Computed values

LaY₂AlN (P4/mmm)
functional: HSE06
remark: doubtful: it includes the strain energy of another functional's geometry
energy of mixing from La3AlN and Y3AlN in the Pm-3m structure: 38.00 meV/atom